First-principles data

When an Al atom (bonded to 2 C and Cl, and to O of the surface) of intact adsorbed AlMe2Cl on AlN(10-10) surface with every topmost Al capped by one OH and every topmost N by one H (surface coverage 1.08 nm⁻²) is calculated with r2SCAN+rVV10 (remark: the surface is metastable, as it has a lower form), the smallest bond length d(Al–C) is 1.95 angstrom, the maximum Al–C bond length is 1.96 angstrom, the r(Al-Cl) is 2.22 angstrom, the d(Al–O_surf) is 1.87 angstrom and the vertical offset Δz from the highest non-H atom of the pre-adsorption surface is 1.8 angstrom.
We ran HSE on interstitial oxygen near the interface between amorphous Al2O3 and the underlying amorphous In3GaZn2O8 (2.3 Å into a-Al2O3 from interface 1, q = +2: 2 O neighbours, q = -2: 1 Al + 1 In + 1 Zn neighbours) (remark: one site in one model; a metastable level; its depth differs with its charge; this method missed its lab check) and found that its Et − Ev (-1/-2), a-In3GaZn2O8 is 1.85 eV, its E_CBM(a-In3GaZn2O8) − ε(-1/-2) is 0.42 eV, its Et − Ev (-1/-2), a-Al2O3 is 1.67 eV and its E_CBM(a-Al2O3) − ε(-1/-2) is 3.76 eV.
When a silicon–silicon defect pair (Si_Zr–Si_Zr) in monoclinic zirconium oxide (charge -1, spin 1/2, about C1 symmetry, nucleus: Zr with 7 O at 2.03 to 2.31 Å, 5.79 Å from the atom with the most spin) is calculated with PBEsol on HSE06 geometries (remark: hardly checked against measurements for such a metal; this charge is never the stable one; much of the isotropic part may be the PAW potential's error; the isotropic part is numerically unsure by about 3 MHz; the orbital term is left out, and may be large; the isotropic part lacks core polarization), the ⁹¹Zr Fermi contact term A_iso is -8.63 MHz.
When hydrogen interstitial (H_i) in amorphous In-Hf oxide with In:Hf = 5:1 (averaged over sites, Fermi level at EC, chemical potential from ½H2) is calculated with HISS (remark: a learned potential made the glass; not checked against measurements), the energy of formation for charge state +1 is -0.37 eV and the E_form at charge -1 (only hydride sites included at charge -1) is 0.72 eV.